Calculated properties

r²SCAN+rVV10 predicts that Sm3Ni6Sb5 in No. 59 has a V/N of 18.8 Å³ per atom.
r²SCAN gives CdAlSiAs3 in P31 a V/N of 23.6 Å³ per atom.
r²SCAN predicts that PtAg4 in No. 87 has a V/N of 16.8 Å³ per atom.
r²SCAN gives Hf3Ni3AlGeAs in No. 20 a V/N of 16.6 Å³ per atom.
HSEsol gives KScSnS4 in C2/m a V/N of 25.7 Å³ per atom.
r²SCAN gives YRhAl5 in No. 123 a V/N of 17.9 Å³ per atom.
rev-vdW-DF2 predicts that BaPt(CN)4 in P4/mcc has a V/N of 21.0 Å³ per atom.
GGA-PBEsol gives Sc2PbC in No. 166 a V/N of 18.3 Å³ per atom.
r²SCAN predicts that Sr4Ga7Al3Ge13 in No. 218 has a V/N of 22.5 Å³ per atom.
r²SCAN predicts that CoWN2 in No. 194 has a V/N of 9.7 Å³ per atom.
HSE predicts that Si13F42 in No. 6 has a V/N of 20.0 Å³ per atom.
r²SCAN gives Sc3HfTc2Al2 in No. 224 a V/N of 17.9 Å³ per atom.